Calculations on tetragonal Ta3Mn [P4/mmm, no. 123] with r²SCAN yield a (ρλ)_max (worst transport axis) of 13.1 ×10⁻¹⁶ Ω m².
Calculations on tetragonal YSc5Mg4 [P4/mmm, no. 123] with r²SCAN yield a (ρλ)_max (worst transport axis) of 31.9 ×10⁻¹⁶ Ω m² and a degree of transport spin polarisation of -7 %.
Calculations on tetragonal Ac2Pt3GaSi4 [P-4m2, no. 115] with r²SCAN yield a (ρλ)_max (worst transport axis) of 64.9 ×10⁻¹⁶ Ω m².
With r²SCAN, we obtain for BaIr2GeAs [I4mm] a (ρλ)_max (worst transport axis) of 27.8 ×10⁻¹⁶ Ω m².